Calculated properties

With PBE+D3, we obtain for ordered In0.375Ga0.625Se (Cm, #8) an electron band mass of 0.09 m_e.
With PBEsol, we obtain for ScInAlGaO6 (R3) an electron band mass of 0.34 m_e.
With PBEsol, we obtain for Ge3Si3N8 (C2) an electron band mass of 0.37 m_e.
With PBEsol, we obtain for ordered CuIn0.5Ga0.5O2 (P-3m1, #164) an electron band mass of 0.47 m_e.
Calculations on an atomically thin sheet of Sn3SSe5 (Cm, #8) (1 layer) with PBE+D3(BJ) (remark: doubtful) yield an electron band mass of 0.33 m_e.
With LDA, we obtain for an atomically thin sheet of ZnGa2S4 (R-3m, #166) (2 layers) an electron band mass of 0.17 m_e.
Calculations on In3Al2GaP3As3 (Cm, #8) with PBEsol yield an electron band mass of 0.07 m_e.
With rev-vdW-DF2, we obtain for ScGeBiTe4 (R3m, #160) an electron band mass of 0.50 m_e.
Calculations on ScInSiGeO7 (P1, #1) with WC yield an electron band mass of 0.42 m_e.
Calculations on Ge4Se3Te (Cmc21) with rev-vdW-DF2 yield an electron band mass of 0.21 m_e.
Calculations on an atomically thin sheet of SrFI (P4/nmm, #129) (1 layer) with r2SCAN+D4+SOC yield an electron band mass of 0.43 m_e.
Calculations on NbSb3O10 (Cm, #8) with PBEsol yield an electron band mass of 0.47 m_e.
Calculations on a sheet of Bi2Sb2Se3STe2 (Pm) (1 layer) with PBE+D3(BJ) yield an electron band mass of 0.11 m_e.
Calculations on ordered W1.5Mo0.5S3O (Cm, #8) with LDA yield an electron band mass of 0.89 m_e.
With r2SCAN+D3(BJ), we obtain for an atomically thin sheet of ordered W0.5Mo0.5S1.5Se0.5 (Cm, #8) (2 layers) an electron band mass of 0.40 m_e.
With vdW-DF, we obtain for LaLuY2O6 (Pm, #6) an electron band mass of 1.26 m_e.